Calculated properties

Formula & Symmetry & Case & Functional & Remark & Result \\
\hline
amorphous In-Ga-Zn oxide (In:Ga:Zn = 3:2:1) & - & Ga atom (with a share of the trapped electrons; neighbours O at 1.81, 1.88 and 1.89 Å; nearest metal Zn at 2.70 Å; 3.35 Å from the defect) at interstitial H (charge -1; as a hydroxyl; nearest metals Zn at 2.2 Å, Zn at 2.4 Å, Zn at 2.5 Å, In at 3.0 Å and In at 3.1 Å) & r2SCAN ΔSCF & not checked against measurements; a learned potential made the glass; the structure isn't a minimum in HSE06; it may ionize in a larger cell; metals trap two of the electrons, and in HSE06 such forms are almost never as stable as charge +1; without the cell's charged background, about 0.2 eV higher per unit of positive charge & Ga 2p chemical shift in binding energy, referenced to the average of all Ga sites in the defect-free film -0.46 eV \\
Rh & Fm-3m, no. 225 & sheared along [1-10] on (110), cell otherwise free to relax & DFT-r2SCAN & run without spin, though a magnetic state lies lower at the highest stress & interatomic distance of the Rh-Rh neighbours stretched most by the load at 0% strain in shear 2.687 Å; interatomic distance of the Rh-Rh neighbours stretched most by the load at 1.4% strain in shear 2.697 Å; interatomic distance of the Rh-Rh neighbours stretched most by the load at 3.5% strain in shear 2.712 Å; interatomic distance of the Rh-Rh neighbours stretched most by the load at 7% strain in shear 2.739 Å; interatomic distance of the Rh-Rh neighbours stretched most by the load at 10.5% strain in shear 2.768 Å; interatomic distance of the Rh-Rh neighbours stretched most by the load at 14% strain in shear 2.799 Å \\
beryllium impurity at the CSL Σ3 (111)[1-10] symmetric tilt boundary in face-centred cubic copper & - & A = 0.66 nm² per solute & DFT-r2SCAN & this method missed its lab check & segregation energy at the preferred site with respect to the substitutional position in bulk Cu (negative = exothermic) -0.01 eV \\
GaSb & F-43m & Ga vacancy at the Ga core of the 90° Shockley partial, Burgers vector 1/6⟨112⟩, line along ⟨110⟩, glide plane (111), core structure: glide set, with the double-period reconstruction, one defect per 17.3 Å of line & DFT-r2SCAN & not checked against measurements & bulk defect level (0/-1) above Ev 0.06 eV; bulk defect level (-1/-2) above Ev 0.15 eV; bulk defect level (-2/-3) above Ev 0.28 eV \\
CaF2 & Fm-3m & interstitial Cr & DFT-r2SCAN & - & Cr–F nearest-neighbour bond length for charge -4 2.47 Å \\
one Ti atom adsorbed on the Pt(111) slab with an applied equibiaxial tensile strain of 1.5% & - & - & transition-state theory on PBEsol & not checked against measurements & hopping rate per path in the easiest direction at 25 °C 4e+07 s⁻¹; hopping rate per path in the easiest direction at 100 °C 4.1e+08 s⁻¹; hopping rate per path in the easiest direction at 250 °C 5.7e+09 s⁻¹; hopping rate per path in the easiest direction at 400 °C 2.5e+10 s⁻¹ \\
amorphous multicomponent oxide with In, Ga and Zn cations in a mole ratio of 1:2:1 & - & O atom (bonded to 3 Ga at 1.83 to 1.91 Å), pristine, quenched model 7 & r2SCAN with semicore states & such values missed their lab check; a learned potential made the glass & ¹⁷O C_Q 5.77 MHz \\
oxidative addition reaction RhCl(PF3) + HF → RhHClF(PF3) in the gas phase & - & - & CCSD(T)//ωB97X-D3(BJ) & the same calculation in ωB97M-V missed its lab check on activation energies; its basis overbinds saddles with such heavy atoms, so the barrier is probably too low & ΔH‡(298 K) relative to separated reactants on the singlet surface 10.3 kJ mol⁻¹ \\
w-AlN(0001) capacitor (W(110) electrodes, shorted, V = 0) & - & 8 cation planes thick, bcc W strained to fit the film, abrupt single-domain model, polarized from bottom to top, with one N vacancy in the layer of cation plane 7 from the bottom, one per 42 Å², neutral cell & r2SCAN+rVV10 & not checked against measurements & relaxed d_min(vac–Al) 1.90 Å \\
zinc blende GaAs & F-43m, no. 216 & substitutional Ta on the Ga site (TaGa), charge +1, spin 1/2, about D2d symmetry, nucleus: Ga with 4 As at 2.44 to 2.48 Å, 4.05 Å from the atom with the most spin, mean of 8 alike & r2SCAN on HSE06 geometries & - & spin-up minus spin-down electron count in the atom's Voronoi cell 0.017 electrons \\
adsorbate-free Ta(110) & - & F atom (in F3Si; bonded to Si) of reacted SiF4 (split into F3Si (on Ta) and F (on Ta)), adsorbate coverage of 0.81 per nm² & PBEsol ΔSCF on r2SCAN+rVV10 geometries & its lab check passed, but had no case like this; other products may be lower & BE(F 1s) relative to the Fermi edge with single-line experimental calibration 685.91 eV \\
monoclinic HfO2 & P21/c, no. 14 & W–Lu complex (WHf–LuHf), charge -1, spin 1, about C1 symmetry, nucleus: O with 2 Hf at 2.04 to 2.10 Å and 1 W at 2.07 Å, 2.07 Å from the atom with the most spin & DFT-HSE06 & - & PAW-sphere p spin population of the atom 0.023 electrons \\
lone Cu adatom on the Si-alloyed Al(111) surface, with Si in 25% of top-layer sites & - & - & r2SCAN+rVV10 & not checked against measurements; the adatom is metastable, as it's lower once it enters or rearranges the surface; it's partly embedded in the top layer; the added element's arrangement is assumed & adatom migration barrier for hopping in the most favorable direction 0.421 eV; exchange diffusion barrier with a surface atom 0.153 eV \\
a shorted capacitor of polar (Pca21) HfO2 (111) between Au(111) electrodes & - & 6 cation planes thick, fcc Au strained to fit the film, abrupt single-domain model, polarization counted from cubic fluorite & LDA on r2SCAN+rVV10 geometries & the same calculation in HSE06 missed its lab check; the electrode is strained by up to 7.7%; an electrode reconstructed & n-type Schottky barrier with polarisation pointing away from the interface 2.21 eV; Schottky barrier for electrons ΦBn (P toward the contact) 1.70 eV; hole Schottky barrier height with polarization pointing away from the interface 2.06 eV; p-type SBH (polarization into the interface) 2.57 eV \\
wurtzite GaN & - & Cd–As complex (CdGa–AsN), charge 0, spin 1/2, about Cs symmetry, nucleus: N with 4 Ga at 1.94 to 1.96 Å, 3.2 Å from the atom with the most spin, mean of 2 alike & PBEsol on HSE06 geometries & - & isotropic ¹⁴N hfcc 7.05 MHz; nitrogen-14 anisotropic hyperfine parameter (A∥ − a)/2 2.40 MHz; quadrupolar coupling constant CQ for nitrogen-14 0.45 MHz; spin-up minus spin-down electron count in the atom's Voronoi cell 0.049 electrons \\
H-decorated As vacancy near the interface of In0.5Ga0.5As grown pseudomorphically on InP(001) & - & located in In0.5Ga0.5As, interface 1 at a distance of 0.8 Å & HISS & one site in one model; a metastable level in HSE06; the same calculation in HSE06 missed its lab check & +1/0 trap level above the In0.5Ga0.5As valence band edge 0.04 eV \\
MgZnO2 (space group 26, Pmc2₁) with an Al concentration of 6.6×10²⁰ cm⁻³ on Zn sites (3.12% of them) & - & ordered alloy, neutral dopants in a periodic supercell, undoped r2SCAN lattice parameters & DFT-r2SCAN & not checked against measurements & difference in Fermi level depth in the conduction band (with SOC minus without, undoped host, rigid bands, equal electron count) 0.000 eV \\
adsorbed N atom on the bare (100) surface of nickel & - & 1.04 adsorbates per nm² & r2SCAN+rVV10 & - & adsorption-induced deformation energy of the surface 0.13 eV; interaction energy between the deformed adsorbate and the deformed surface -6.12 eV; nonlocal dispersion component of E_ads -0.13 eV; zero-point energy change upon adsorption (ΔZPE) 0.09 eV; highest harmonic ν̃ of the adsorbate 588 cm-1 \\
diamond cubic Si & Fd-3m & Al on Si's site next to S on Si's site, net spin 0 μB at charge +1 and 1 μB at charge 0 & DFT-r2SCAN & such values missed their lab check & PL band width W(0 K) for electron capture by the +1 state 0.04 eV; full width at half maximum of the emission band at 0 K for hole capture at charge 0 0.16 eV \\
β-Si3N4 & P63/m, no. 176 & Ti–Mg complex (TiSi–MgSi), spin-polarized, total moment 0 μB at charge state 0 and 1 μB at charge state -1, not the lowest-energy structure but a metastable one at charge state -1 & DFT-HSE06 & one vibration describes it poorly; from an extrapolated curve; such values missed their lab check & Huang–Rhys factor in charge state 0, starting from the geometry of charge state -1 18 \\
3C-SiC & - & substitutional Ag on the Si site (AgSi), 3C polytype, charge 0, spin 3/2, about Td symmetry, nucleus: C with 4 Si at 1.88 to 1.89 Å, 4.78 Å from the atom with the most spin, mean of 12 alike & r2SCAN on HSE06 geometries & - & spin-up minus spin-down electron count in the atom's Voronoi cell 0.039 electrons \\
zb-ZnS:Mg with Mg on 4.17% of cation sites & - & fully relaxed, single Zn46Mg2S48 SQS & r2SCAN+rVV10 & - & average effective coordination number of Zn 4.0; mean bond distance of Zn to its bonded neighbours 2.326 Å; average effective coordination number of Mg 4.0; mean bond distance of Mg to its bonded neighbours 2.412 Å; average effective coordination number of S 4.0; mean bond distance of S to its bonded neighbours 2.329 Å \\
a-InGaZnO4 model prepared by cooling at 3 K/ps & - & O atom (bonded to 1 In and 2 Ga; to 1 In, 2 Ga and 1 Zn without the defect; 2.75 Å from the defect) at interstitial H (charge +1; as a hydroxyl; nearest metals Ga at 2.3 Å, Ga at 2.6 Å, In at 2.8 Å, Zn at 2.9 Å and In at 3.0 Å) & DFT-r2SCAN & such values missed their lab check; a learned potential made the glass; includes a lasting rearrangement of the glass; the sign means little, as η is near 1 & ¹⁷O C_Q 4.37 MHz; EFG asymmetry parameter η 0.91 \\
N on Ge's site near the interface of pseudomorphic Si0.5Ge0.5 on Si(001) & - & located in Si0.5Ge0.5, interface 1 at a distance of 3.1 Å & HISS & one site in one model; shallow levels aren't counted & charge state with minimum formation energy at the Si0.5Ge0.5 VBM 1 e; stable charge state at the CBM of Si0.5Ge0.5 -1 e \\